Simulation summary

## ScCoTe in P-43m, #215
PBE results
remark: doubtful
density of states within about 0.4 eV of the Fermi level: 0.609 states/eV per atom

## Mg6SnO7 in R-3m, #166
HSE06 results
computed smallest direct gap: 1.369 eV